DFT results

SevenNet-l3i5 (machine-learned potential) run on TlPbGeO₃F (P6̄m2, no. 187) finished: heat of formation = -1.32 eV/atom
r2SCAN run on Ti₄Co₂AuIn₄ (P2/m, no. 10) finished: heat of formation = -0.32 eV/atom
SCAN run on HfTi₇S₈ (P6̄m2, no. 187) (remark: doubtful: it includes the strain energy of another functional's geometry) finished: heat of formation = -1.67 eV/atom
r2SCAN run on LaZr2Ir2 (I4/mmm) finished: heat of formation = -0.89 eV/atom
MS-PBEl run on CuZnInSe3 (Cm) (remark: doubtful: it includes the strain energy of another functional's geometry) finished: heat of formation = -0.44 eV/atom
LDA run on Cu2ZnSnSe4 (I-42m) (remark: doubtful: it includes the strain energy of another functional's geometry) finished: heat of formation = -0.35 eV/atom [expt.: Cu2ZnSnSe4 (I-4): formation enthalpy = -391.91 kJ/mol (298 K, calorimetry from elements)]
LDA run on Bi₂SiN₂O₂ (P3̄m1, no. 164) finished: heat of formation = -0.47 eV/atom
r2SCAN run on MgCu₂In₂S₅ (P1, no. 1), P1 site ordering finished: heat of formation = -0.81 eV/atom
SevenNet-0 (machine-learned potential) run on KHF2 (R-3m) finished: heat of formation = -2.29 eV/atom [expt.: KHF2 (I4/mcm): formation enthalpy = -920 kJ/mol (298 K)]
HSE06 run on Pb₂HgSnTe₄ (R3m, no. 160) (remark: doubtful: it includes the strain energy of another functional's geometry) finished: heat of formation = -0.29 eV/atom
r2SCAN run on Au₂CuSn (Fm3̄m, no. 225) finished: heat of formation = 0.05 eV/atom
r2SCAN run on NiSnCl₆ (nickel hexachlorostannate) (R3̄, no. 148) finished: heat of formation = -1.00 eV/atom